LDA gives InSiS3 (space group C2/m) a volume per atom of 20.9 Å3/atom.

r2SCAN predicts that CsMg4SbBi2 (space group P4/mmm) has a lowest optical phonon frequency at Γ (imaginary shown as negative) of 40.75 cm⁻¹.